Simulation summary

SnCoGe (F-43m) | r2SCAN+rVV10 | V/N 16.9 Å^3/atom
Cd3Mg3S4Se2 (P3m1) | HSE06 | calculated bandgap energy 2.78 eV
VTe4 (#124) | PBEsol | V/N 27.1 Å^3/atom
Ca4As2ClI (#166) | LDA | Debye temperature from elastic constants 285.1 K